Calculated properties

crystal; system; method; remark; ionization energy (IE) from the bulk VBM to the mean vacuum level of the two faces [eV]
vacuum-separated Hf0.5Zr0.5O2 (-111) slab containing 3 cation layers and constructed from the monoclinic structure (space group P21/c); clean surfaces, Hf and Zr occupying alternate lattice planes; one-shot HSE06 on r²SCAN+rVV10 orbitals and geometries; "this method missed its lab check; the k-mesh can miss a band edge"; 7.94